DFT results

crystal & system & theory & remark & result \\
\hline
low-density a-InGaZnO4 model with ρ = 5.24 g·cm⁻³ & O atom (bonded to 1 Ga and 3 Zn; to 1 Ga and 2 Zn without the defect; 2.87 Å from the defect) at an O vacancy holding one H (charge +1; as H on metal; the missing O was bonded to 1 In, 2 Ga and 1 Zn; nearest metals Ga at 2.0 Å, Ga at 2.0 Å, Zn at 2.1 Å, In at 2.4 Å and Zn at 3.7 Å) & r2SCAN & such values missed their lab check; a learned potential made the glass; the structure isn't a minimum in HSE06 & NQCC C_Q for ¹⁷O -2.49 MHz; asymmetry η_Q of the quadrupole coupling tensor 0.35 \\
a-In–Ga–Zn–O with cation ratio In:Ga:Zn = 2:1:1 & O atom (bonded to 3 Ga at 1.86 to 1.97 Å), non-defective cell, melt-quench realization 2 & r²SCAN with semicore states & such values missed their lab check; a learned potential made the glass & NQCC C_Q for ¹⁷O 4.91 MHz \\